Crystal & Symmetry & System & Functional & Volume [Å³/atom] \\
\hline
YScO$_{3}$ & Imma, orthorhombic & - & HSE06 & 12 \\
CdSiN$_{2}$ & I$\bar{4}$2d, tetragonal & -1.2% biaxial strain in the (001) plane & PET-MAD-S 1.6+D3(BJ) (machine-learned potential) & 12 \\
BaSe$_{2}$Te & Cc, monoclinic & - & PBEsol & 35 \\
K2CdBr2Cl2 & C2/m & - & LDA & 28 \\